Computed values

The initial uptake of (tert-butyl)phosphine with no inhibitor on fully H-terminated Si0.5Ge0.5(100)-(2×1), every dimer atom bearing one H, relative to amorphous SiO2 carrying 4.1 OH per nm² (10 Pa precursor partial pressure) was studied in transition-state theory on r²SCAN+rVV10 (no better than guessing on published processes) (remark: this method missed its lab check on sticking probabilities; first steps on ideal surfaces, not a film's selectivity; one patch of a glass that a learned potential made; the limits are for a further step that takes 1 s or no time; the slab has a lower form; this approach missed its lab check on selectivity; uptake on SiO2 may be too low), where its lower-bound Δlog₁₀(uptake rate) at 400 °C (H-terminated SiGe minus SiO2) equals 3.9, its lower-bound Δlog₁₀(uptake rate) at 500 °C (H-terminated SiGe minus SiO2) equals 3.1, its lower-bound Δlog₁₀(uptake rate) at 600 °C (H-terminated SiGe minus SiO2) equals 2.9, its upper limit of log10(uptake rate on H-terminated SiGe / uptake rate on SiO2) at 400 °C equals 12.0, its upper limit of log10(uptake rate on H-terminated SiGe / uptake rate on SiO2) at 500 °C equals 10.6 and its upper limit of log10(uptake rate on H-terminated SiGe / uptake rate on SiO2) at 600 °C equals 9.5.